{"compound": "one additional O atom incorporated in an amorphous Ti47N33O20 matrix", "system": "results from individual cells averaged", "method": "r2SCAN on a learned potential's geometries", "remark": "one hop may have a higher saddle; an unconverged hop may be higher; exchange with the host's own atoms wasn't searched, and may be easier; a learned potential made the glass", "⟨l⟩ along the easiest endless path [Å]": 1.1}